YMgAu [P-62m] by r2SCAN → net spin moment 0.0 μ_B/atom
BaIn$_{2}$Te$_{4}$ [#66] by r2SCAN → net spin moment 0.0 μ_B/atom
Li3Zn2SbO6 [C2/m] by r2SCANh → net spin moment 0.0 μ_B/atom
CoNiPt$_{2}$ [#123] by r2SCAN → net spin moment 0.9 μ_B/atom
SbTe5 [P2/m] by optB86b-vdW → net spin moment 0.0 μ_B/atom
γ-MgH$_{2}$ [#60] by r2SCAN+rVV10 → net spin moment 0.0 μ_B/atom
NaHf$_{3}$N$_{4}$ [#194] by r2SCAN → net spin moment 0.0 μ_B/atom
Ca$_{2}$Cu$_{3}$Si$_{5}$ [#6] by r2SCAN → net spin moment 0.0 μ_B/atom
LaRu$_{2}$Ge$_{2}$ [#139] by r2SCAN+rVV10 → net spin moment 0.0 μ_B/atom
fluorite-type BaCl$_{2}$ by r2SCAN+rVV10 → net spin moment 0.0 μ_B/atom
double perovskite Ba$_{2}$InNbO$_{6}$ by r2SCANh → net spin moment 0.0 μ_B/atom
AgHgSeF [#51] by r2SCAN → net spin moment 0.0 μ_B/atom
Ru$_{2}$Al$_{3}$ [#139] by r2SCAN+rVV10 → net spin moment 0.0 μ_B/atom
Cu$_{11}$Mn$_{13}$O$_{32}$ [#12] by r2SCAN+U → net spin moment 0.7 μ_B/atom
tetrarooseveltite (BiAsO$_{4}$) by r2SCAN → net spin moment 0.0 μ_B/atom
Li$_{2}$BiNi$_{3}$O$_{8}$ [#148] by r2SCAN+U → net spin moment 0.2 μ_B/atom
LiSrBi [#62] by r2SCAN → net spin moment 0.0 μ_B/atom
Cd$_{2}$ZnTe$_{3}$ [#9] by r2SCAN+rVV10 → net spin moment 0.0 μ_B/atom
NbCuGa [#38] by r2SCAN → net spin moment 0.0 μ_B/atom
pyrite-type MgTe$_{2}$ by r2SCAN → net spin moment 0.0 μ_B/atom
Er$_{3}$Pt [#62] by r2SCAN (remark: 4f moments left out; the magnetic order is undecided) → net spin moment 0.1 μ_B/atom
Tb2Os2Al [Immm] by r2SCAN (remark: 4f moments left out) → net spin moment 0.0 μ_B/atom
ordered Mg$_{0.5}$Zn$_{0.5}$Se [#115] by r2SCAN+rVV10 → net spin moment 0.0 μ_B/atom
MgSiSbP [#24] by r2SCAN → net spin moment 0.0 μ_B/atom
Ti$_{3}$GeN$_{2}$ [#194] by r2SCAN → net spin moment 0.0 μ_B/atom
Mg2ZrSn [P4/mmm] by r2SCAN (remark: the magnetic order is undecided) → net spin moment 0.0 μ_B/atom
Cu$_{2}$WO$_{5}$ [#12] by r2SCAN → net spin moment 0.0 μ_B/atom
GaGeSb [#164] by r2SCAN+rVV10 → net spin moment 0.0 μ_B/atom
Tb$_{2}$O$_{2}$Te [#139] by r2SCAN (remark: 4f moments left out) → net spin moment 0.0 μ_B/atom
Mg$_{3}$MoO$_{6}$ [#146] by r2SCANh → net spin moment 0.0 μ_B/atom
ScHf5N5 [R3m] by r2SCAN → net spin moment 0.0 μ_B/atom
Na2MgSn [P63/mmc] by r2SCAN → net spin moment 0.0 μ_B/atom